C8H2F4O4 in C2/m, monoclinic, pressure: 4.5 GPa / HSEsol / calculated band gap: 5.12 eV
SrSc2O4 in Ama2, orthorhombic / r²SCANh / calculated band gap: 4.78 eV
Cd4Mg3ZnS2Te6 in Cm, monoclinic / vdW-DF-C09 / calculated band gap: 0.99 eV
ZrNiBi in Cmcm, orthorhombic / r²SCAN+D3(BJ) / calculated band gap: 0.00 eV
Mn4Co8Pb3Si in R-3m, rhombohedral / r²SCAN / calculated band gap: 0.00 eV
Ga5AlN2As4 in Cm, monoclinic, uniaxial strain ε = +1.5% along [001] / r²SCAN / calculated band gap: 0.00 eV
TiSeS4 in P2/m, monoclinic, -3.6% (100) biaxial strain / r²SCAN / calculated band gap: 0.62 eV
PdNi2 in P-3m1, trigonal, -0.75% (0001) biaxial strain / PBEsol+DMFT / calculated band gap: 0.00 eV